Formula; Method; Remark; Eth (thermochemical, 0 K) [eV]
the gas-phase dissociative ionization e⁻ + ZnF(NH2) → Zn(NH2) + F⁺ + 2 e⁻; ωB97M-V//ωB97X-D3(BJ); not checked against measurements; 22.83
gas-phase dissociative ionization e⁻ + Si(OH)3(OMe) → Si(OH)3 + OCH3⁺ (rearranged) + 2 e⁻; B2GP-PLYP-D3(BJ)//ωB97X-D3(BJ); not checked against measurements; 12.47
the gas-phase dissociative ionization e⁻ + InH3(OH2) → InH3⁺ (as loosely held pieces) + H2O + 2 e⁻; CCSD(T)//ωB97X-D3(BJ); not checked against measurements; 10.04
Cl⁻ production by DEA to gas-phase ZrH3Cl with ZrH3 as the neutral fragment; B2GP-PLYP-D3(BJ)//ωB97X-D3(BJ); not checked against measurements; 1.80
gas-phase dissociative ionization e⁻ + GeH3Ph → GeH2Ph⁺ + H + 2 e⁻; CCSD(T)//ωB97X-D3(BJ); not checked against measurements; 10.37
gas-phase ion-pair formation e⁻ + ZrCl2(NMe2) → ZrCl(NMe2)⁺ + Cl⁻ + e⁻; ωB97M-V//ωB97X-D3(BJ); not checked against measurements; 8.03
gas-phase dissociative electron attachment e⁻ + PH2(vinyl) → PH(vinyl) + H⁻; CCSD(T)//ωB97X-D3(BJ); not checked against measurements; 2.52
gas-phase dissociative electron attachment e⁻ + ReMe → Re + CH3⁻; CCSD(T)//ωB97X-D3(BJ); not checked against measurements; 1.87
the gas-phase dissociative ionization e⁻ + Ta(NtBu)Br3 → TaBr3 + NtBu⁺ (rearranged) + 2 e⁻; r2SCAN-D4//ωB97X-D3(BJ); "not checked against measurements; a ground state's spin is unsure"; 12.17
the gas-phase dissociative electron attachment e⁻ + W(CO)2(PH3) → W(CO)(PH3)⁻ + CO; PBE0-D3(BJ)//ωB97X-D3(BJ); not checked against measurements; 1.76
gas-phase dissociative ionization e⁻ + GeH3(tBu) → GeH2(tBu)⁺ + H + 2 e⁻; CCSD(T)//ωB97X-D3(BJ); not checked against measurements; 10.65
electron-induced fragmentation of gas-phase NbI into I⁺, a neutral niobium atom and 2 outgoing electrons; PBE0-D3(BJ)//ωB97X-D3(BJ); "not checked against measurements; includes a large, rough spin-orbit shift"; 13.53
gas-phase dissociative electron attachment e⁻ + SnCl2(OMe2) → SnCl(OMe2) + Cl⁻; B2GP-PLYP-D3(BJ)//ωB97X-D3(BJ); not checked against measurements; 0.59
gas-phase dissociative electron attachment e⁻ + Ni(EtCp)F → NiF + EtCp⁻; r2SCAN-D4//ωB97X-D3(BJ); "not checked against measurements; an electronic state is unsure"; 2.28
gas-phase dissociative ionization e⁻ + NbF4(NHMe) → NbF3(NHMe) + F⁺ + 2 e⁻; B2GP-PLYP-D3(BJ)//ωB97X-D3(BJ); not checked against measurements; 22.79
gas-phase dissociative ionization e⁻ + BCl2(NMe2) → BCl(NMe2) + Cl⁺ + 2 e⁻; ωB97M-V//ωB97X-D3(BJ); not checked against measurements; 18.23